First-principles data

At the r2SCAN+rVV10 level, HgBe2Te3 (Cc) shows a volume of 25.8 Å3/atom.
At the r2SCAN+rVV10 level, SrAg2Bi2 (No. 129) shows a volume of 27.8 Å3/atom.